Computed values

single-silanol-terminated (101) surface of α-cristobalite SiO2 with a hydroxyl density of 4.9 nm⁻², etch step (*O)3Si(SH) + HF(g) → (*O)3SiF + H2S(g) (HF replacing SH), 1.63 nm² cell by rev-vdW-DF2//r²SCAN+rVV10 (remark: not checked against measurements) -> adsorption energy before reaction (negative if bound) -0.49 eV, reaction energy (from the separated reactants to the separated products) -0.62 eV, reaction energy (from the separated reactants to the separated products, at the best site found) -0.72 eV, reaction energy (from the separated reactants to the adsorbed products, before desorption) -0.87 eV, desorption energy of the gaseous product 0.25 eV
InGaZnO4 (amorphous, 6.9 surface OH per nm²), Zn atom (bonded to 2 O of the surface) of the adsorbed product of the step O-H* + O-ZnEt* → (O)2Zn* + C2H6 (earlier: ZnEt2 binds at O-H and loses Et as C2H6), coverage 0.86 per nm² by PBEsol ΔSCF on r²SCAN+rVV10 geometries (remark: not checked against measurements; one small patch, and a learned potential made the glass; the surface is metastable, as it has a lower form; the product may have lower forms) -> core-level Zn 2p3/2 binding-energy shift (relative to Zn bonded to 2 C in gaseous ZnEt2) -0.87 eV